{"compound": "Na3Cl2Br", "space_group": "I4/mmm, No. 139", "system": "+3% biaxial strain in the (110) plane", "method": "SevenNet-0 (machine-learned potential)", "V/N [Å^3/atom]": 25.7}
{"compound": "GaSb", "space_group": "P4/mmm, No. 123", "method": "PBE+D3(BJ)", "V/N [Å^3/atom]": 23.7}
{"compound": "LiLaVAs2", "space_group": "Pmmm", "method": "PET-OMat-S (machine-learned potential)", "V/N [Å^3/atom]": 19.8}
{"compound": "CuPt-ordered Ga2PAs", "system": "-1.5% uniaxial strain along [0001]", "method": "GGA-PBE", "V/N [Å^3/atom]": 22.0}
{"compound": "Ta2WC3", "space_group": "C2/m", "system": "-2.4% uniaxial strain along [010]", "method": "PET-OMAD-S (machine-learned potential)", "V/N [Å^3/atom]": 10.6}
{"compound": "YNi4B", "space_group": "P6/mmm, No. 191", "method": "PET-OMAD-S (machine-learned potential)", "V/N [Å^3/atom]": 12.0}
{"compound": "CrVS4", "space_group": "Imma", "system": "at 2 GPa", "method": "GGA-PBE", "V/N [Å^3/atom]": 17.0}
{"compound": "Ni2GeSi", "space_group": "Pmm2, No. 25", "system": "+2% biaxial strain in the (001) plane", "method": "PET-OMat-S (machine-learned potential)", "V/N [Å^3/atom]": 12.8}